{"compound": "rhombohedral SrLa₂SnO₆", "space_group": "#146", "method": "HSE", "calculated bandgap energy [eV]": 5.1}
{"compound": "Rb2HgSnTe4", "space_group": "I-42m", "method": "r²SCAN+rVV10", "K0 [GPa]": 20}